Simulation summary

- amorphous-phase Ga2O3, O atom (bonded to 3 Ga; 3.59 Å from the defect) at interstitial H (charge +1; as a hydroxyl; nearest metals Ga at 2.3 Å, Ga at 2.6 Å, Ga at 2.7 Å, Ga at 2.7 Å and Ga at 2.9 Å): DFT-r2SCAN (remark: not checked against measurements; a learned potential made the glass; without the cell's charged background, about 0.2 eV higher per unit of positive charge; with the core hole its sign may differ) ΔE_B(O 1s, initial state) with respect to the pristine-film O average 0.23 eV, O 1s binding energy shift in the initial-state approximation, relative to the same atom without the defect 0.13 eV
- wurtzite aluminum nitride (space group No. 186), Li-for-Al substitution neighboring a Li-for-Al substitution, charge -1, spin 1/2, about C1 symmetry, nucleus: N with 1 N at 1.40 Å, 2 Al at 1.93 to 1.94 Å and 1 Li at 2.03 Å, 1.4 Å from the atom with the most spin: r²SCAN on HSE06 geometries (remark: the ground state is unsure) net spin within the atom's Voronoi cell 0.373 electrons
- β-Si3N4(0001) functionalized with NH2 at 6.0/nm² and NH at 6.0/nm², band of the antisymmetric N-H stretch of weakly hydrogen-bonded NH2 bonded to Si (one mode per cell) at the reacting site after the step N-H* + Ru(EtCp)(dmpd) → N-Ru(EtCp)* + Hdmpd (dmpd = 2,4-dimethylpentadienyl), 1.5 nm² supercell: r²SCAN+rVV10 (remark: not checked against measurements; the product may have lower forms) out-of-plane IR intensity per cell 10 km/mol
- carbon-bridged OSG (SiCOH) with bridging CH2:O = 1:3 (model Si32C16O48H32), reaction Si-C + CH3OH → Si-OCH3 + H-C of one molecule with one Si-C bond, lowest of all such bonds tested: PBE0-D3(BJ) on r²SCAN+rVV10 geometries (remark: barely checked against measurements; the glass is a bond-switching model; probably about 0.2 eV too low, to judge by coupled cluster on molecules) reaction barrier measured from the free molecule and the empty glass 1.34 eV
- Ir(CH2CHCH)(ads) on (Al,Ir)-terminated IrAl(110) with Al(CH3)(ads) already present at 5.9 nm⁻², 1.02 nm² surface supercell: rev-vdW-DF2 (remark: the layer rearranges into a higher form than its reference, and a lower one may exist; an adsorbed state may be short-lived) net QTAIM charge on the adsorbate -1.93 e, adsorption-induced work function shift Δφ -0.01 eV, highest harmonic vibrational frequency of the adsorbate 3099 1/cm
- bare Ru(0001), band of the torsion of CH3 bonded to three Ru (one mode per cell) at the reacting site after the step AlMe2(OiPr) → AlMe(OiPr)* + Me*, 1.0 nm² cell: r²SCAN+rVV10 (remark: not checked against measurements; the product may have lower forms) out-of-plane IR intensity per cell 0.0 km/mol
- monoclinic zirconia (space group No. 14), Ir-for-Zr substitution, charge +2, spin 3/2, about C1 symmetry, nucleus: Zr with 7 O at 2.03 to 2.42 Å, 3.4 Å from the atom with the most spin: DD-PBE0 on HSE06 geometries (remark: hardly checked against measurements for such a metal; the isotropic part lacks core polarization) axial hyperfine parameter b of ⁹¹Zr (defined by A∥ = a + 2b) -0.78 MHz
- suspended 6-cation-layer-thick TiO2 membrane cut parallel to the (101) plane of anatase (I41/amd), 2×1 cell, bare, doped with 1 N for O and 1 F for O per 39 Å² cell, dopants in the second cation layer: r²SCAN+rVV10 (remark: not checked against measurements; the k-mesh can miss a band edge) IE (dopant-side face) 7.10 eV, ionization potential on the side away from the dopants 7.29 eV, electron affinity E_ea of the film face nearer the dopant atoms 4.88 eV, EA (far face) 5.07 eV, computed VBM–CBM gap (counting any surface states) 2.22 eV
- amorphous gallium zinc oxide with an atomic Ga:Zn ratio of 1:1, O atom (bonded to 2 Ga and 1 Zn; to 3 Ga without the defect; 3.35 Å from the defect) at an O vacancy holding one H (charge +1; as H on metal; the missing O was bonded to 1 Ga and 2 Zn; nearest metals Zn at 1.6 Å, Zn at 1.9 Å, Ga at 2.8 Å, Ga at 3.2 Å and Ga at 3.4 Å): LAK on r²SCAN geometries (remark: such values missed their lab check; a learned potential made the glass; includes a lasting rearrangement of the glass) ¹⁷O quadrupolar coupling constant C_Q 4.50 MHz
- protolysis reaction MoBr4(g) + CH3CH(CH3)OH(g) → Mo(CH3CH(CH3)O)Br3(g) + HBr(g): PBE0-D3(BJ)//ωB97X-D3(BJ) (remark: the same calculation in ωB97M-V missed its lab check on transition metals' reaction enthalpies) enthalpy change of the reaction at 298 K 14.3 kJ mol⁻¹
- ligand exchange Zr(N(CH3)2)4 + BH3 → ZrH(N(CH3)2)3 + BH2N(CH3)2 in the gas phase: PW6B95-D3(BJ)//ωB97X-D3(BJ) (remark: not checked against measurements; a lower saddle may exist) singlet TS enthalpy at 298 K with respect to the isolated reactants (step 2 of 2) -93.9 kJ mol⁻¹
- α-cristobalite SiO2(101) with 4.9 single silanols per nm², etch step (*O)3SiF + H2O(g) → (*O)2SiF(OH) + *OH (H2O breaking the Si-O back bond; biaxially strained by -4%), 1.50 nm² cell: r²SCAN+rVV10 Si-O distance at the transition state (a bond that the reaction forms) 1.80 Å, O-H distance at the transition state (a bond that the reaction forms) 1.32 Å, scissile O–H bond length in the transition structure 1.13 Å, scissile Si–O bond length in the transition structure 2.00 Å, lower bound on the imaginary frequency of the transition state 734 1/cm